DFT results

Bi2 Sn2 Te5 in No. 164 by GGA-PBEsol -> calculated minimum direct band gap 0.412 eV
ordered AlAs0.8Sb0.2 in No. 119, -0.5% uniaxial strain parallel to [001] by HSE -> calculated minimum direct band gap 1.836 eV
Cd1 Ga4 P4 Se1 in No. 160, under +5.4% shear between [1-100] and [11-20] by r²SCAN -> calculated minimum direct band gap 1.471 eV
monoclinic AlNbO4 in C2/m by HSEsol -> calculated minimum direct band gap 5.308 eV
Hg5S4Te in I-4m2 by HISS -> calculated minimum direct band gap 0.315 eV, reciprocal of the direction-averaged inverse hole effective mass 0.112 m_0
Al2 Hf1 O5 in No. 15 by r²SCAN -> calculated minimum direct band gap 4.827 eV
Cd1 Hg2 Mg1 S4 in No. 156, at the lattice parameters of MgCdHg2Se4 by Hartree-Fock -> calculated minimum direct band gap 7.082 eV
Sr3OTe2 in P-3m1 by DD-RSH-CAM -> calculated minimum direct band gap 2.581 eV